- the aqueous equilibrium [In(H2O)6]³⁺ + NH3 ⇌ [In(NH3)(H2O)5]³⁺ + H2O: DLPNO-CCSD(T)/CBS//B3LYP-D4 plus ωB97M-V/SMD solvation with no outer waters (remark: the same calculation in ωB97M-V/SMD missed its lab check; the method's mean absolute error on like measurements is 9.5 log units) log K for binding at 25 °C 8.9
- In-Ga-O in the amorphous phase (In:Ga at. ratio 3:1), H atom (neighbours In at 1.84 Å (which has 6 O), In at 2.00 Å (5 O); nearest O at 2.33 and 2.49 Å) at interstitial H (charge -1; as H on metal; nearest metals In at 1.8 Å, In at 2.0 Å, Ga at 2.8 Å, In at 3.0 Å and Ga at 3.7 Å): HSE06 on r²SCAN geometries (remark: such values missed their lab check, which had only other elements; a learned potential made the glass; usually not the lowest form at this charge) NQCC C_Q for ²H 0.049 MHz, electric field gradient asymmetry parameter 0.46
- clean Co(0001), ethanol adsorbed, 0.84 nm² supercell, gas pressure 10 Pa: transition-state theory on optB88-vdW//r²SCAN+rVV10 (remark: not checked against measurements) log10 θ$_{mol}$,eq (fractional, non-reactive) at 250 °C -5.9
- cubic La$_2$O$_3$, hydrogen interstitial defect (H$_\text{i}$), Δμ$_i$ = 0 for all elements, relative to the elemental phases: rev-vdW-DF2 with HSE06 band edges (remark: a lower state may be missing; not checked against measurements) formation energy with the Fermi level at midgap -0.01 eV, stable charge state q at midgap E$_F$ 1 e